Computed values

WC run on PtAgZn2 (Fm-3m) finished: density of states N(E) averaged over approximately E_F ± 0.2 eV = 0.300 states/eV per atom, Fermi-surface average of v_F = 11.15 10⁵ m/s